fluorinated monoclinic HfO2(-111), with 18.3 F per nm², after adding 3.1 HF per nm², one impact of a neutral 25 eV Ar atom, normal-incidence trajectory, lateral offset 1.60 Å from F (2.5 Å below top) and 0.76 Å from F (3.6 Å below top), T = 0 K, depths from the top host atom (positive into the slab)
functional: r2SCAN molecular dynamics
remark: the total energy wasn't well conserved; one trajectory, not a mean
potential energy change at 364.4 fs: 7.61 eV
potential energy change at 404.9 fs: 6.89 eV

Br/Si(100)-(2×1) (two Br per dimer, one on each atom), one impact of a neutral 25 eV Cl atom, straight down the normal, aimed 0.93 Å off the Br atom sitting 2.1 Å above the top and 0.70 Å off the Si atom at the top, slab at 0 K, depth measured downward from the host's highest atom, negative above
functional: r2SCAN molecular dynamics
remark: one trajectory, not a mean
potential energy change at 0.8 fs: -0.30 eV
potential energy change at 6.1 fs: -0.35 eV
potential energy change at 11.5 fs: -0.35 eV
potential energy change at 16.9 fs: 0.76 eV
potential energy change at 22.7 fs: 8.15 eV
potential energy change at 25.8 fs: 10.90 eV

rearranged form of bare β-Ga2O3(010), recoil ejection of O from the surface, kick along the outward normal to the O atom, which has 3 O-Ga bonds to the surface and lies 1.53 Å below the highest atom, 1.37 nm² cell at 0 K, one trajectory after a recoil of 8.658 eV
functional: r2SCAN molecular dynamics
potential energy change at 5.49 fs: 2.17 eV
potential energy change at 12.27 fs: 3.93 eV
potential energy change at 21.73 fs: 5.30 eV
potential energy change at 36.92 fs: 6.78 eV
potential energy change at 56.79 fs: 7.49 eV
potential energy change at 77.79 fs: 7.29 eV

bare W(100), one impact of a neutral 25 eV He atom, incident along the normal, on a line that passes 1.63 Å from W at the top and 1.06 Å from W 1.5 Å below the top, slab at 0 K, depths below the host's highest atom, negative above it
functional: r2SCAN molecular dynamics
remark: one trajectory, not a mean
potential energy change at 0.4 fs: 0.04 eV
potential energy change at 2.3 fs: 0.16 eV
potential energy change at 4.1 fs: 0.46 eV
potential energy change at 6 fs: 1.17 eV
potential energy change at 8 fs: 2.72 eV
potential energy change at 10 fs: 4.70 eV

initially bare amorphous InGaZnO4, then with 7.7 HF per nm² added, recoil ejection of InF from the surface, outward-normal kick to InF (3× In-O, 2× In-F surface bonds, In at −1.80 Å relative to the highest atom), 1.16 nm² cell area, 0 K, one trajectory, 8.361 eV recoil
functional: r2SCAN molecular dynamics
remark: may be off, as the trajectory didn't conserve energy well; a learned potential made the glass
potential energy change at 14.8 fs: 0.90 eV
potential energy change at 32.8 fs: 2.62 eV
potential energy change at 53.8 fs: 4.11 eV
potential energy change at 83.8 fs: 5.12 eV
potential energy change at 122.8 fs: 6.04 eV
potential energy change at 181.3 fs: 6.20 eV

bare Mo(110) surface, one impact of a neutral 50 eV Ar atom, incident axis tilted 55° from the surface normal, two top-layer Mo atoms 1.26 and 1.00 Å off axis, slab T = 0 K, depth from the top host atom (+ below, − above)
functional: r2SCAN molecular dynamics
remark: one trajectory, not a mean
potential energy change at 0.8 fs: -0.03 eV
potential energy change at 5 fs: -0.02 eV
potential energy change at 9.2 fs: -0.01 eV
potential energy change at 13.4 fs: 0.09 eV
potential energy change at 17.6 fs: 0.41 eV
potential energy change at 21.8 fs: 1.03 eV

bare C54-TiSi2(001), recoil ejection of Si from the surface, kick along the outward normal to the Si atom, which has 4 Si-Ti and 3 Si-Si bonds to the surface and is outermost, 1.57 nm² cell at 0 K, one trajectory after a recoil of 5.949 eV
functional: r2SCAN molecular dynamics
potential energy change at 8.43 fs: 0.43 eV
potential energy change at 17.45 fs: 1.10 eV
potential energy change at 25.5 fs: 1.72 eV
potential energy change at 36.18 fs: 2.71 eV
potential energy change at 48.9 fs: 3.71 eV
potential energy change at 64.62 fs: 4.42 eV

Si0.5Ge0.5(100) (2×1), H-capped on every dimer atom, with 13.1 nm⁻² of extra O added, recoil ejection of H from the surface, outermost H atom with 1 H-O bond to the surface, 6.822 eV recoil along the outward surface normal, 1.22 nm² cell, 0 K, single trajectory
functional: r2SCAN molecular dynamics
potential energy change at 1.53 fs: 1.17 eV
potential energy change at 3.34 fs: 3.38 eV
potential energy change at 6.22 fs: 4.84 eV
potential energy change at 12.96 fs: 5.18 eV